{"formula": "reduced-density amorphous InGaZnO4 (ρ = 4.75 g cm⁻³)", "case": "O atom (bonded to 2 Ga and 1 Zn; 3.16 Å from the defect) at interstitial H (charge +1; as a hydroxyl; nearest metals Ga at 2.4 Å, Ga at 2.6 Å, Zn at 2.7 Å, Zn at 2.9 Å and In at 3.2 Å)", "xc": "HSE06 on r2SCAN geometries", "remark": "such values missed their lab check; a learned potential made the glass", "quadrupole coupling C_Q of ¹⁷O [MHz]": 5.33}